DFT results

La3Cu3Bi4 (#220) | r²SCANh | enthalpy of formation: -0.83 eV/atom
La2Ni2Si (#63) | DFT-PBEsol | enthalpy of formation: -0.51 eV/atom
Mg2MnN2 (#139) | r²SCAN+rVV10 | enthalpy of formation: -0.71 eV/atom
Bi10Cu11Sb2S23 (#6) | DFT-r2SCAN | enthalpy of formation: -0.32 eV/atom
CeFeGe2 (#2) | DFT-r2SCAN | enthalpy of formation: -0.51 eV/atom
ThAgAsO (#129) | DFT-r2SCAN | enthalpy of formation: -2.05 eV/atom
NaSrZnSiC6 (#164) | DFT-r2SCAN | enthalpy of formation: -0.14 eV/atom
Cd30TiSe32 (#215) | r²SCAN+rVV10 | enthalpy of formation: -0.71 eV/atom
Nb3Bi2N (#139) | DFT-r2SCAN | enthalpy of formation: -0.39 eV/atom
RuOF2 (#191) | DFT-r2SCAN | enthalpy of formation: -1.63 eV/atom
haydeeite (Cu3Mg(OH)6Cl2) | r²SCAN+U+rVV10 | enthalpy of formation: -1.25 eV/atom
K6FeSi8 (#2), no spin | DFT-r2SCAN | enthalpy of formation: 0.01 eV/atom
In9S8 (R3m) | r²SCAN+rVV10 | enthalpy of formation: -0.57 eV/atom
Ti3Ag2Al4 (#65) | DFT-r2SCAN | enthalpy of formation: -0.30 eV/atom
Pb3Bi4Te6 (#166) | r²SCAN+rVV10 | enthalpy of formation: -0.33 eV/atom
Cu2RuBr5 (#8) | revTPSS | enthalpy of formation: -0.17 eV/atom